| crystal | symmetry | case | functional | remark | result |
|---|---|---|---|---|---|
| Al diffusion in bulk hcp Ru | - | - | r2SCAN | this method missed its lab check | activation energy for migration of the Al–vacancy pair on Ru sites 2.12 eV |
| Ni2Al3 | #164 | vacancy-mediated migration of Nb, on Ni's site, paired with a vacancy of Ni | RPBE on r²SCAN geometries | not checked against measurements; may not be converged with the cell's size | impurity–vacancy binding energy (positive if attractive) 1.31 eV |
| antipolar orthorhombic (Pbca) HfO2 with Al on 6.25% of the cation sites and Nb on 6.25% of the cation sites | - | clamped to the polar phase's (001) plane at 0% biaxial strain, in its own lowest orientation, one quasi-random Hf28Al2Nb2O64 cell | HSE06 on r²SCAN+rVV10 geometries | not checked against measurements | highest occupied electronic level measured from that of the polar Pca2_1 film, with energies lined up at the anions -0.04 eV; conduction-band offset relative to the polar Pca21 film (anion-aligned) -0.16 eV |
| pristine bixbyite-type In2O3(111) | - | surface O atom (bonded to Mo of the adsorbate; 3.4 Å above the adsorbate-free surface's top heavy atom) beside reacted MoF6 (split into F5MoO (with O from the slab, on In) and F (on In)), coverage 0.56 per nm² | r²SCAN on r²SCAN+rVV10 geometries | other products may be lower; less sure, as electrons probably drifted into a level that the hole pulls down | O Bader charge (core-hole state, incl. hole charge) -0.47 e |
| polar orthorhombic HfO2 (S.G. 29, Pca21), 1.56% O site vacancies, uncompensated | - | clamped to the polar phase's (001) plane at 0% biaxial strain, in its own lowest orientation, Hf32O63 cell | r2SCAN | not checked against measurements | smallest of the three pseudocubic lattice parameters 5.029 Å; middle pseudocubic lattice parameter 5.051 Å; length of the longest pseudocubic cell edge 5.244 Å |
| 4H-SiC | - | nearest-neighbor Mg_Si–S_C pair, 4H polytype, charge 0, C3v symmetry, local vibrational mode: the 3rd highest of 3, mostly of atoms other than the defect's Mg, in a phonon gap | r2SCAN | - | largest single-atom fractional contribution to the mode kinetic energy among the 3 C neighbors 2.02 Å away from the Mg of the defect 0.19; 2nd largest fractional contribution to the mode kinetic energy among the 3 C neighbours 2.02 Å away from the Mg of the defect 0.18; kinetic energy fraction of the mode localised on the 3rd largest contributor of the 3 C neighbours at 2.02 Å from the defect Mg 0.18; fraction of the mode's kinetic energy on a C atom 2.60 Å from the defect's Mg atom 0.16; fraction of the mode's kinetic energy on a nearby Si atom 0.02 |
| amorphous SiO2 with an orthorhombic Hf0.5Zr0.5O2(100) overlayer | - | Zr atom (bonded to 2 F at 2.04 to 2.15 Å and 5 O at 2.04 to 2.16 Å; bonded to the added F; 1.6 Å into the orthorhombic Hf0.5Zr0.5O2 from the interface) at an O vacancy with added 2 F (charge 0; 0.7 Å into the orthorhombic Hf0.5Zr0.5O2 from the interface) in a stack | HSE06 | one small model of the interface; the alloy is an ordered stand-in | ground-state intrinsic atomic orbital charge q_IAO of Zr 1.63 e |
| polar orthorhombic HfO2 (space group 29) with cation-site Y at 6.25% and compensating O vacancies on 1.56% of the O sublattice | - | (001) film at +1% biaxial strain, one quasi-random Hf30Y2O63 cell, uniform polarization reversal with the polar and spacer layers swapping roles | r²SCAN+rVV10 | - | volume per cation at the transition state 34.27 Å³; calculated band-gap energy (at the transition state) 3.9 eV |